compound	space group	theory	result
O8 Pd1 Rb1 S2	P-1	r²SCAN + spin-orbit coupling	orbital moment per Pd atom for M ∥ [0.22 0.42 1] 0.064 μ_B; orbital moment per Pd atom for M ∥ [1 −0.79 0.12] -0.001 μ_B
Cs2AgAmI6	Fm-3m	r²SCAN+rVV10	unsigned on-site spin magnetic moment (Am, w/ SOC) 5.88 μ_B; net spin moment with SOC 5.88 μB per formula unit
Cu1 Te2 Y3 Zr3	P-62m	r²SCAN	K0 79 GPa
Hf5 Ru1 Zn4	P4/mmm	r²SCAN	calculated E_gap with SO coupling 0.00 eV
Mg5Pt6Ga	Immm	r²SCAN	N(EF) 0.19 per eV per atom
P1 Rh6 Y2	Fm-3m	r²SCAN	real dielectric function ε1(633 nm) 3.6; absorptive part ε2 of the complex permittivity for 633 nm light 28
Bi2 Co1 Zr4	I4/mcm	r²SCAN	λ at the reflectance dip 390 nm; reflectance at the dip minimum 42 %
CePa2Pu3N6	C2/m	r²SCAN	ΔEf -1.7 eV/atom
Ge2 Rh2 Yb1	I4/mmm	r²SCAN	mean imaginary part of the interband dielectric function from 800 to 2500 nm 37
As1 Ir1 O6 Zn1	P-31c	r²SCAN	As–O nearest-neighbor distance 1.85 angstrom; Ir–O nearest-neighbor distance 1.95 angstrom; Zn–O nearest-neighbor distance 2.13 angstrom
Hf2V4Ga3N3	C2/c	r²SCAN	mean atomic volume 13 Å³ per atom
K7O2IBr2	I4/mmm	r²SCAN+rVV10	valence-band separation Ev1 − Ev2 0.00 eV